{"compound": "sublimation In3(C2H6Sb)3(Me)6(s) → In3(C2H6Sb)3(Me)6(g) (C2H6Sb has SMILES [CH3][Sb-][CH3])", "system": "4 formula units per primitive cell of the P21/c molecular crystal", "method": "PBE0-D4//rev-vdW-DF2", "remark": "the same calculation in rev-vdW-DF2 missed its lab check on differences between like compounds", "static sublimation energy (no vibrations) [kJ/mol]": 148.1, "sublimation enthalpy at 298 K [kJ/mol]": 144.0, "D4 dispersion part of the static sublimation energy [kJ/mol]": 178.7}
{"compound": "solid-phase Hf(BH4)4", "system": "molecular solid, space group P-43m, 1 formula unit in the primitive cell, assumed isostructural with the zirconium analog", "method": "r²SCAN-D4//rev-vdW-DF2", "remark": "the same calculation in rev-vdW-DF2 missed its lab check on differences between like compounds; the crystal has an imaginary mode", "static sublimation energy (no vibrations) [kJ/mol]": 45.4, "sublimation enthalpy at 298 K [kJ/mol]": 41.2, "D4 dispersion part of the static sublimation energy [kJ/mol]": 33.0}
{"compound": "solid Hf(C17H29)(C7H7) (C17H29 has SMILES CC(C)c1c[c-](C(C)C)c(C(C)C)c1C(C)C, C7H7 has SMILES C1=CC=C[CH-]C=C1)", "system": "molecular solid, space group: P21/c, formula units per primitive cell: 4, packing: hypothetical, from the Zr analog", "method": "PBE0-D4//rev-vdW-DF2", "remark": "the same calculation in rev-vdW-DF2 missed its lab check on differences between like compounds", "static sublimation energy (no vibrations) [kJ/mol]": 110.8, "sublimation enthalpy at 298 K (estimated as the static energy minus 2RT) [kJ/mol]": 105.8, "D4 dispersion part of the static sublimation energy [kJ/mol]": 126.7}
{"compound": "solid Zr(C13H19)(C7H7) (C13H19 has SMILES C=C(C)[CH-]C1=CCC2CC1C2(C)C, C7H7 has SMILES C1=CC=C[CH-]C=C1)", "system": "P212121 molecular crystal, primitive cell of 4 formula units", "method": "r²SCAN-D4//rev-vdW-DF2", "remark": "the same calculation in rev-vdW-DF2 missed its lab check on differences between like compounds", "static sublimation energy (no vibrations) [kJ/mol]": 111.3, "sublimation enthalpy at 298 K (estimated as the static energy minus 2RT) [kJ/mol]": 106.4, "D4 dispersion part of the static sublimation energy [kJ/mol]": 74.2}
{"compound": "solid Rh(C6H10O)(C5H5) (C6H10O has SMILES C=CCOCC=C)", "system": "molecular solid, space group: P21/c, formula units per primitive cell: 4, packing: hypothetical, from the Co analog", "method": "r²SCAN-D4//rev-vdW-DF2", "remark": "the same calculation in rev-vdW-DF2 missed its lab check on differences between like compounds", "static sublimation energy (no vibrations) [kJ/mol]": 97.4, "sublimation enthalpy at 298 K (estimated as the static energy minus 2RT) [kJ/mol]": 92.4, "D4 dispersion part of the static sublimation energy [kJ/mol]": 58.8}
{"compound": "solid Sn(S2CNEt2)2(Me)2", "system": "6 formula units per primitive cell of the C2/c molecular crystal", "method": "rev-vdW-DF2", "remark": "this method missed its lab check on differences between like compounds; this functional's sublimation energies depend on the pseudopotentials", "static sublimation energy (no vibrations) [kJ/mol]": 150.3, "sublimation enthalpy at 298 K [kJ/mol]": 146.7, "energy to separate the crystal into unrelaxed molecules [kJ/mol]": 165.3, "energy change of a free molecule on relaxing from its shape in the crystal [kJ/mol]": -15.0}
{"compound": "solid-phase Mo(C6H6)2", "system": "molecular crystal, space group Pa-3, 4 formula units per primitive cell, hypothetical packing copied from the Cr analogue", "method": "r²SCAN+rVV10//rev-vdW-DF2", "remark": "the same calculation in rev-vdW-DF2 missed its lab check on differences between like compounds; the crystal wasn't fully relaxed", "static sublimation energy (no vibrations) [kJ/mol]": 105.2, "sublimation enthalpy at 298 K [kJ/mol]": 100.4}
{"compound": "solid Co(C15H26P)(CO) (C15H26P has SMILES CCP(CC)CC[c-]1c(C)c(C)c(C)c1C)", "system": "molecular crystal, space group P212121, 4 formula units per primitive cell", "method": "rev-vdW-DF2", "remark": "this method missed its lab check on differences between like compounds; this functional's sublimation energies depend on the pseudopotentials", "static sublimation energy (no vibrations) [kJ/mol]": 118.4, "sublimation enthalpy at 298 K (estimated as the static energy minus 2RT) [kJ/mol]": 113.4, "energy to separate the crystal into unrelaxed molecules [kJ/mol]": 125.7, "energy change of a free molecule on relaxing from its shape in the crystal [kJ/mol]": -7.3}
{"compound": "solid Ti(C8H9)(C7H7) (C8H9 has SMILES C=CCc1ccc[cH-]1, C7H7 has SMILES C1=CC=C[CH-]C=C1)", "system": "hypothetical molecular crystal isostructural with the Zr analogue, space group P21/c, 4 f.u. per primitive cell, ordered approximation to a disordered crystal", "method": "r²SCAN+rVV10//rev-vdW-DF2", "remark": "the same calculation in rev-vdW-DF2 missed its lab check on differences between like compounds", "static sublimation energy (no vibrations) [kJ/mol]": 116.6, "sublimation enthalpy at 298 K (estimated as the static energy minus 2RT) [kJ/mol]": 111.7}
{"compound": "solid Sc(C5H7O3)3 (C5H7O3 has SMILES COC(=O)C=C(C)[O-])", "system": "molecular crystal, space group P-1, 2 formula units per primitive cell, hypothetical packing copied from the Al analogue", "method": "r²SCAN-D4//rev-vdW-DF2", "remark": "the same calculation in rev-vdW-DF2 missed its lab check on differences between like compounds", "static sublimation energy (no vibrations) [kJ/mol]": 128.0, "sublimation enthalpy at 298 K (estimated as the static energy minus 2RT) [kJ/mol]": 123.1, "D4 dispersion part of the static sublimation energy [kJ/mol]": 79.3}
{"compound": "sublimation Cu2(C11H23N2O)2(s) → Cu2(C11H23N2O)2(g) (C11H23N2O has SMILES CC(C)N=C([N-]C(C)C)OC(C)(C)C)", "system": "molecular solid, Pbca (No. 61), 4 formula units per unit cell", "method": "r²SCAN-D4//rev-vdW-DF2", "remark": "the same calculation in rev-vdW-DF2 missed its lab check on differences between like compounds", "static sublimation energy (no vibrations) [kJ/mol]": 148.9, "sublimation enthalpy at 298 K [kJ/mol]": 144.8, "D4 dispersion part of the static sublimation energy [kJ/mol]": 105.7}
{"compound": "solid Sc(hfac)3", "system": "molecular solid, space group: P-3, formula units per primitive cell: 6, packing: hypothetical, from the Mo analog", "method": "r²SCAN-D4//rev-vdW-DF2", "remark": "the same calculation in rev-vdW-DF2 missed its lab check on differences between like compounds", "static sublimation energy (no vibrations) [kJ/mol]": 130.8, "sublimation enthalpy at 298 K [kJ/mol]": 125.2, "D4 dispersion part of the static sublimation energy [kJ/mol]": 80.4}
{"compound": "the sublimation Re2(CO)10(s) → Re2(CO)10(g)", "system": "molecular crystal, space group C2/c, 2 formula units per primitive cell", "method": "r²SCAN+rVV10//rev-vdW-DF2", "remark": "the same calculation in rev-vdW-DF2 missed its lab check on differences between like compounds", "static sublimation energy (no vibrations) [kJ/mol]": 107.0, "sublimation enthalpy at 298 K [kJ/mol]": 102.3}
{"compound": "Co(acac)3 in the solid state", "system": "4 formula units per primitive cell of the P21/c molecular crystal", "method": "PBE0-D4//rev-vdW-DF2", "remark": "the same calculation in rev-vdW-DF2 missed its lab check on differences between like compounds", "static sublimation energy (no vibrations) [kJ/mol]": 129.7, "sublimation enthalpy at 298 K [kJ/mol]": 123.1, "D4 dispersion part of the static sublimation energy [kJ/mol]": 136.5}
{"compound": "solid Al(C9H11F6N2O)(Me)2 (C9H11F6N2O has SMILES CN(C)CCN=C(C=C([O-])C(F)(F)F)C(F)(F)F)", "system": "hypothetical molecular crystal isostructural with the In analogue, space group P21/c, 4 f.u. per primitive cell, ordered approximation to a disordered crystal", "method": "rev-vdW-DF2", "remark": "this method missed its lab check on differences between like compounds; this functional's sublimation energies depend on the pseudopotentials", "static sublimation energy (no vibrations) [kJ/mol]": 108.2, "sublimation enthalpy at 298 K [kJ/mol]": 102.1, "energy to separate the crystal into unrelaxed molecules [kJ/mol]": 115.0, "energy change of a free molecule on relaxing from its shape in the crystal [kJ/mol]": -6.8}
{"compound": "solid Zr(C17H33N2Si2)(Me) (C17H33N2Si2 has SMILES CC(C)(C)[N-][Si](C)(C)c1cc[c-]([Si](C)(C)[N-]C(C)(C)C)c1)", "system": "4 formula units per primitive cell of the P21/c molecular crystal", "method": "r²SCAN+rVV10//rev-vdW-DF2", "remark": "the same calculation in rev-vdW-DF2 missed its lab check on differences between like compounds", "static sublimation energy (no vibrations) [kJ/mol]": 125.1, "sublimation enthalpy at 298 K (estimated as the static energy minus 2RT) [kJ/mol]": 120.1}